Simulation summary

Y₂Sc₂As₃S (Cmmm, no. 65) | HSE06 | density of states N(E) averaged over approximately EF ± 0.4 eV: 0.219 states/eV per atom | maximum zone-centre vibrational frequency of the computational cell: 309.1 cm-1 | formation energy referenced to the Cmmm phases of Sc₄As₃S and Y₄As₃S: 56.91 meV/atom
LiCuInGaTe₄ (I4̄, no. 82) | PET-OMat-S (machine-learned potential) | volume per atom: 30.8 Å^3/atom
LiHgBr₃ (C2/m, no. 12), (001) in-plane biaxial strain of +0.5% | rVV10 | energy relative to the unstrained structure: 0.117 meV/atom | mean in-plane stress (negative in compression): 0.127 GPa
Si₅CGe₄ (I4̄m2, no. 119) | LDA | lowest zone-center optical phonon frequency (negative if imaginary): 80.11 cm-1